DFT results

formula; space group; system; method; remark; result
molybdenite (MoS2); P63/mmc; As(Mo); HSE06; this method missed its lab check on levels; "zero phonon line (electron capture at charge 0) 1.14 eV; relaxation energy (electron capture at charge 0) 0.02 eV; emission peak if radiative (electron capture at charge 0) 1.12 eV; emission width at 300 K (electron capture at charge 0) 0.08 eV"
monoclinic HfO2; P21/c; Ca on Hf's site; r2SCAN with HSE06 band edges + a polaron self-interaction correction; a charge may not be stable; "zero phonon line (electron capture at charge -1) 4.50 eV; relaxation energy (electron capture at charge -1) 1.38 eV; mean phonon energy (electron capture at charge -1) 61 meV; lower bound on the Huang Rhys factor (electron capture at charge -1) 22.7; classical barrier to nonradiative capture (electron capture at charge -1) 1.76 eV; emission width at 300 K (electron capture at charge -1) 0.75 eV"